DFT results

rVV10 run on triclinic C10H16O5 (space group P1), at 2 GPa (remark: doubtful: the cell isn't fully relaxed) finished: mean atomic volume = 7.3 A^3/atom